With r²SCAN ΔSCF on r²SCAN+rVV10 geometries, we obtain for a Mo atom (bonded to 2 O and 2 Cl, and to Pd of the surface) of intact adsorbed MoO2Cl2 on clean Pd(111) surface (coverage 0.95 per nm²) (remark: not checked against measurements; at best metastable, as a reacted form is lower; less sure for a transition metal in a compound) a core-level Mo 3d5/2 binding-energy shift (relative to Mo bonded to 2 O and 2 Cl in gaseous MoO2Cl2, after adding the adsorbate-free surface's work function) of -4.46 eV, an initial-state part of the Mo 3d5/2 shift (relative to Mo bonded to 2 O and 2 Cl in gaseous MoO2Cl2, after adding the adsorbate-free surface's work function) of -0.71 eV and a final-state (screening) part of the Mo 3d5/2 shift (relative to Mo bonded to 2 O and 2 Cl in gaseous MoO2Cl2, after adding the adsorbate-free surface's work function) of -3.75 eV. With r²SCAN ΔSCF on r²SCAN+rVV10 geometries, we obtain for a Mo atom (in Cl2MoO; bonded to O and 2 Cl, and to 2 Rh of the surface) of reacted MoOCl4 (split into Cl2MoO (on Rh) and 2 × Cl (on Rh)) on clean Rh(111) surface (coverage 1.01 per nm²) (remark: not checked against measurements; other products may be lower; less sure for a transition metal in a compound) a core-level Mo 3d5/2 binding-energy shift (relative to Mo bonded to O and 4 Cl in gaseous MoOCl4, after adding the adsorbate-free surface's work function) of -5.62 eV, an initial-state part of the Mo 3d5/2 shift (relative to Mo bonded to O and 4 Cl in gaseous MoOCl4, after adding the adsorbate-free surface's work function) of -2.23 eV and a final-state (screening) part of the Mo 3d5/2 shift (relative to Mo bonded to O and 4 Cl in gaseous MoOCl4, after adding the adsorbate-free surface's work function) of -3.39 eV. With r²SCAN ΔSCF on r²SCAN+rVV10 geometries, we obtain for a Mo atom (in Cl4Mo; bonded to 4 Cl, and to 3 Ti of the surface) of the adsorbed product of the step MoCl5 → MoCl4* + Cl* on bare Ti(0001) (coverage 0.84 per nm²) (remark: not checked against measurements; the product may have lower forms; less sure for a transition metal in a compound) a core-level Mo 3d5/2 binding-energy shift (relative to Mo bonded to 6 C in gaseous hexacarbonylmolybdenum, after adding the adsorbate-free surface's work function) of -2.95 eV, an initial-state part of the Mo 3d5/2 shift (relative to Mo bonded to 6 C in gaseous hexacarbonylmolybdenum, after adding the adsorbate-free surface's work function) of 0.04 eV and a final-state (screening) part of the Mo 3d5/2 shift (relative to Mo bonded to 6 C in gaseous hexacarbonylmolybdenum, after adding the adsorbate-free surface's work function) of -2.99 eV. Calculations on a Mo atom (in C4H13MoN2O; bonded to 2 N and O, and to O of the surface) of the adsorbed product of the step O-Mo(NMe2)3* + H2O → O-Mo(NMe2)2(OH)* + HNMe2 (earlier: Mo(NMe2)4 binds at O-H and loses NMe2 as HNMe2) on α-cristobalite SiO2(101) slab with single (Q3) silanols at a coverage of 4.9 nm⁻² (coverage 0.61 per nm²) with HSE06 ΔSCF on r²SCAN+rVV10 geometries (remark: not checked against measurements; not fully relaxed in its magnetic state; the product may have lower forms; less sure for a transition metal in a compound) yield a core-level Mo 3d5/2 binding-energy shift (relative to Mo bonded to 4 N in gaseous Mo(NMe2)4) of 1.61 eV. Calculations on a Mo atom (in Cl4Mo; bonded to 4 Cl, and to 4 Nb of the surface) of the adsorbed product of the step MoCl5 → MoCl4* + Cl* on clean Nb(110) surface (coverage 0.81 per nm²) with r²SCAN ΔSCF on r²SCAN+rVV10 geometries (remark: not checked against measurements; the product may have lower forms; less sure for a transition metal in a compound) yield a core-level Mo 3d5/2 binding-energy shift (relative to Mo bonded to 6 C in gaseous hexacarbonylmolybdenum, after adding the adsorbate-free surface's work function) of -2.89 eV, an initial-state part of the Mo 3d5/2 shift (relative to Mo bonded to 6 C in gaseous hexacarbonylmolybdenum, after adding the adsorbate-free surface's work function) of 0.18 eV and a final-state (screening) part of the Mo 3d5/2 shift (relative to Mo bonded to 6 C in gaseous hexacarbonylmolybdenum, after adding the adsorbate-free surface's work function) of -3.07 eV. Calculations on a Mo atom (in C5MoO5; bonded to 5 C, and to 3 Co of the surface) of the adsorbed product of the step Mo(CO)6 → Mo(CO)5* + CO* on clean Co(0001) surface (coverage 1.19 per nm²) with PBEsol ΔSCF on r²SCAN+rVV10 geometries (remark: not checked against measurements; the product may have lower forms; less sure for a transition metal in a compound) yield a core-level Mo 3d5/2 binding-energy shift (relative to Mo bonded to 6 C in gaseous hexacarbonylmolybdenum, after adding the adsorbate-free surface's work function) of -2.07 eV.